DFT results

Task: estimate the r²SCAN result for MgHfRh2 [Fm-3m, #225].
Answer: density of states at the Fermi energy 0.20 per eV per atom

Q: What does r²SCAN give for NbW2Mo3 [Cmmm, #65]?
A: The density of states at the Fermi energy is 0.43 per eV per atom.